Formula  Case  Functional  Remark  Reaction energy per added molecule from 0 to 0.8 per nm² [eV]
amorphous HfO2 with 6.7 OH per nm²  inhibitor layer of (3-aminopropyl)triethoxysilane (bound by APTES + H* → SiC7H18NO2* + C2H6O), 1.19 nm² cell  optB88-vdW//r2SCAN+rVV10  r2SCAN+rVV10 missed its lab check on layers' densities and losses; one patch of a glass that a learned potential made  -1.91